{"formula": "Pt₁₀PbGe", "sg": "P1̄", "xc": "MACE-MPA-0 (machine-learned potential)", "min. optical phonon freq. at Γ (imag. as negative) [1/cm]": 37.54}
{"formula": "ZrVNbN3", "sg": "P3m1", "case": "on the lattice of ZrTiNbN3", "xc": "HSE06", "min. optical phonon freq. at Γ (imag. as negative) [1/cm]": 91.41}
{"formula": "TaSi", "sg": "Cmcm", "xc": "PBEsol", "min. optical phonon freq. at Γ (imag. as negative) [1/cm]": 137.2}
{"formula": "CaZnSn", "sg": "P6₃mc", "case": "external pressure of 1.5 GPa", "xc": "LDA", "min. optical phonon freq. at Γ (imag. as negative) [1/cm]": 96.31}
{"formula": "ordered BeMg₀.₅Cd₀.₅Se₂", "sg": "I4̄", "xc": "PBEsol", "min. optical phonon freq. at Γ (imag. as negative) [1/cm]": 71.21, "average electronic part of the relative permittivity": 6.258, "isotropically averaged refractive index n(λ → ∞)": 2.502, "birefringence (ne − no)": -0.069}
{"formula": "TiGe₃C₄", "sg": "R3m", "xc": "GFN1-xTB (tight binding)", "min. optical phonon freq. at Γ (imag. as negative) [1/cm]": 86.80}
{"formula": "Al₂BiSe", "sg": "R3̄m", "xc": "PET-MAD-S 1.6 (machine-learned potential)", "min. optical phonon freq. at Γ (imag. as negative) [1/cm]": 31.73}
{"formula": "RuCoPbO₆", "sg": "P312", "case": "external pressure of 8 GPa", "xc": "PBEsol", "remark": "doubtful", "min. optical phonon freq. at Γ (imag. as negative) [1/cm]": 52.96}
{"formula": "Ti₆ZnAl", "sg": "Pm3̄", "xc": "PBEsol", "min. optical phonon freq. at Γ (imag. as negative) [1/cm]": 151.8, "electron-phonon coupling constant λ": 0.213, "mean free path of electrons at room temperature [nm]": 6.125}
{"formula": "CuAlTe₂", "sg": "Pm", "case": "external pressure of 1.5 GPa", "xc": "HSE06+D3", "remark": "doubtful", "min. optical phonon freq. at Γ (imag. as negative) [1/cm]": 35.68}
{"formula": "SiO₂", "sg": "Ibam", "case": "-3.6% uniaxial deformation along [100], cell otherwise fixed", "experiment": "unstrained SiO2 (amorphous): electronic permittivity = 2.098 (extrapolated from visible refractive index, refractive index dispersion); unstrained SiO2 (amorphous, fused quartz): refractive index = 1.46 (visible)", "xc": "r2SCAN", "min. optical phonon freq. at Γ (imag. as negative) [1/cm]": -39.06, "average electronic part of the relative permittivity": 2.396, "isotropically averaged refractive index n(λ → ∞)": 1.548}
{"formula": "MnAl₅", "sg": "P6̄2m", "case": "(0001) in-plane biaxial strain of +1.5%, no out-of-plane cell relaxation", "xc": "vdW-DF3-opt1", "min. optical phonon freq. at Γ (imag. as negative) [1/cm]": 155.8}